DFT results

Sn substituting for Bi in BiInMn2O6 (R3) (1 in 4) was studied in DFT-r2SCAN, where its substitutional energy equals -0.6 eV.

Within DFT-HSE06, the (110) surface of Zr3In2Al (P4/mmm) (8.7 Å film) is found to have a N(E) within ~0.2 eV of EF of 0.766 states/eV per atom.

PoSbBr (P3m1) was studied in HSE06+D3(BJ), where its calculated E_gap equals 0.7 eV.

Within rev-vdW-DF2, the (11-20) surface plane of Au2Sb (gold antimonide) (P63/mmc) (8.3 Å thin film) is found to have a vacuum work function of 4.9 eV.

Within HSE12s, the (1 0 0) surface plane of Nb3Rh7 intermetallic (C2/m) (20.6 Å thin film) (remark: doubtful: it includes the strain energy of another functional's geometry) is found to have a surface energy per unit area of 2.5 J m⁻².

Within DFT-r2SCAN, antimony on the selenium site (Sb_{Se}) in MgAgSe2O6 (C2/m) (1 in every 6 substituted) is found to have a substitutional energy of 0.2 eV.

Within optB86b-vdW, BaAuSn3 (I4mm) is found to have a N(E) within ~0.2 eV of EF of 0.290 states/eV per atom.

Within MS1, the (1 0 0) surface plane of ScZrTiAl intermetallic (P4/nmm) (4.2 Å thin film) (remark: doubtful: it includes the strain energy of another functional's geometry) is found to have a surface energy per unit area of 1.5 J m⁻².

The (110) surface of Pb3Sn2Se2Te3 (C2/m) (8.3 Å film) was studied in MVS, where its ionization potential equals 4.8 eV.

The (0 0 1) surface plane of NbPtSi (niobium platinum silicide) (Pnma) (3.7 Å thin film) was studied in DFT (LDA) (remark: doubtful: it includes the strain energy of another functional's geometry), where its surface energy per unit area equals 2.5 J m⁻².

RuIrNi2Al4 intermetallic (R-3m) was studied in DFT-HSE06 (remark: doubtful: it includes the strain energy of another functional's geometry), where its enthalpy of formation equals -0.8 eV/atom.

LaRhPdSbAs (P4/nmm) was studied in DFT-PBEsol, where its enthalpy of formation equals -1.0 eV/atom.

Within SOGGA, the (1 0 0) surface plane of Ti2Pt3Zn intermetallic (C2/m) (8.2 Å thin film) (remark: doubtful: it includes the strain energy of another functional's geometry) is found to have a surface energy per unit area of 2.2 J m⁻².

Within DFT-PBEsol, manganese on the titanium site (Mn_{Ti}) (site 1 of 2) in Zr2Ti4NbN7 (zirconium titanium niobium nitride) (Immm) (dopant: Mn, 12.5%) is found to have a N(E) within ~0.4 eV of EF of 0.414 states/eV per atom, a spin polarisation of the electronic states near the Fermi level of 6.18 %, a M_tot per cell of 4.101 Bohr magnetons and a maximum site-projected spin moment of 3.521 Bohr magnetons.

Within DFT-r2SCAN, In7AsSb6 (Cm) is found to have an a-axis length of 7.957 angstrom, a unit-cell parameter b of 4.594 angstrom and a c of 26.38 angstrom.

LiCaGaN2 (lithium calcium gallium nitride) (P21/c) was studied in DFT-HSE06, where its calculated E_gap equals 3.5 eV.

A neutral nickel-on-copper antisite (Ni_{Cu}) (next to 4 Al, 6 Cu and 2 Ni) in NiCu5Al2 intermetallic (P4/mmm) (32-atom supercell, elemental reference states) was studied in DFT-r2SCAN, where its energy of formation equals -0.2 eV.

Within DFT-PBEsol, orthorhombic NiGe(1 1 0) (Pnma) (5.8 Å thin film) is found to have a calculated E_gap of 0.0 eV.

Silver on the palladium site (Ag_{Pd}) in NbPdSi (niobium palladium silicide) (Pnma) (1 in every 8 substituted) was studied in r2SCAN+SOC, where its N(E) within ~0.4 eV of EF equals 0.509 states/eV per atom.

Lu substituting for Nb in Nb3Ir (Pm-3n) (8.33% Lu) was studied in AM05, where its N(E) within ~0.4 eV of EF equals 0.699 states/eV per atom.

Within revTPSS, a neutral rhodium vacancy (V_{Rh}) in Ca2IrRh3 intermetallic (R-3m) (24-atom supercell, elemental reference states) (remark: doubtful: it includes the strain energy of another functional's geometry) is found to have an energy of formation of 1.7 eV.

Within mBEEF, a two-dimensional crystal of TaSn2S4Se2 (C2/m) (1 monolayer) is found to have a vacuum work function of 5.6 eV.

Within rVV10, a two-dimensional crystal of Ga4TeS3 (Cm) (2-layer slab) (remark: doubtful) is found to have an ionization potential of 5.0 eV.

Within DFT-r2SCAN, a film with its surfaces parallel to the (10-10) planes of Ti2ZnN (titanium zinc nitride) (thickness ~13 Å, Hf replacing the outermost Ti atoms) is found to have a vacuum work function of 3.8 eV.

A neutral Pb-on-Zr antisite (7-fold site) in Zr5Pb3As (P63/mcm) (36-atom cell, from the pure elements) was studied in DFT-HSE06 (remark: doubtful: it includes the strain energy of another functional's geometry), where its energy of formation equals 3.1 eV.

Titanium on the silver site (Ti_{Ag}) in chalcopyrite AgGaTe2 (1 in every 8 substituted) was studied in DFT (LDA) (remark: doubtful: the moment doesn't fit the electron count, so bands are partly filled on this k-mesh), where its M_tot per cell equals 2.692 Bohr magnetons and its maximum site-projected spin moment equals 1.993 Bohr magnetons.

Within PET-MAD-S 1.6 (machine-learned potential), N substituting for C in Si4CGe3 (I-42m) (1 in 8) is found to have a substitutional energy of -0.2 eV.

Within evGW0@r2SCAN, vacancy-ordered double perovskite Rb2SnBr6 is found to have a calculated E_gap of 3.8 eV.

Within DFT-PBEsol, Pb substituting for Bi in a sheet of NiBi2F8 (1 in 6) (remark: not the ground state) is found to have a vacuum work function of 7.6 eV.

Sn2GeZnO4 (Pm) was studied in DFT (LDA), where its average electron effective mass equals 0.42 m_0.

NaHoS2 (sodium holmium sulfide) (R-3m) was studied in TASK (remark: not the ground state), where its maximum site-projected spin moment equals 3.793 Bohr magnetons.

Li substituting for Cr (12-fold site) in Cr23C6 (Fm-3m) (1 in 23) was studied in DFT-r2SCAN, where its substitutional energy equals -0.4 eV.